DFT results

We ran HSE06 on GeAsSe (Pnna) and found that its calculated Eg is 1.97 eV.
When ordered RbBSe₀.₅S₂.₅ (P2₁) is calculated with PW91, the calculated Eg is 2.09 eV.
When a two-dimensional structure of BiTaSe₄ is calculated with HSEsol (remark: doubtful: the step to a band edge, which was taken from another method's bands, may not hold here), the calculated Eg is 0.00 eV.
We ran PBEsol on a (001)-oriented film of WMo₂Si₆ (film thickness ca. 10 Å, Miller indices {100} in the underlying tetragonal lattice, Nb substitution at the outermost Mo positions) and found that its calculated Eg is 0.00 eV.
We ran HSE06@PBE on HfGeO₄ (I-4m2) and found that its calculated Eg is 4.35 eV.
When ordered Al₀.₇₅Ga₀.₂₅P₀.₅As₀.₅ (Pm) is calculated with AM05, the calculated Eg is 1.29 eV.
We ran PBE+rVV10L on B1 TaC and found that its calculated Eg is 0.00 eV.
We ran HSE06 on the (110) surface of rock-salt BaS (Fm-3m) (6.7 Å film) and found that its calculated Eg is 2.02 eV. Experiment gives bulk BaS (Fm-3m) a band gap of 3.78 eV.